| compound | system | method | remark | initial-state Ga 1s binding-energy shift (relative to its element's mean in the defect-free film) [eV] | initial-state Ga 1s binding-energy shift (relative to the same atom without the defect) [eV] |
|---|---|---|---|---|---|
| a-InGaZnO4 | Ga atom (bonded to 4 O and 1 H; to 4 O without the defect; 1.77 Å from the defect) at an O vacancy holding two H (charge +2; as one H on metal and a hydroxyl; the missing O was bonded to 2 Ga and 1 Zn; nearest metals Ga at 2.0 Å, Zn at 2.1 Å, Ga at 2.5 Å, Ga at 3.1 Å and In at 3.4 Å) | r²SCAN | not checked against measurements; a learned potential made the glass; without the cell's charged background, about 0.2 eV higher per unit of positive charge; with the core hole its sign may differ | 0.37 | 0.48 |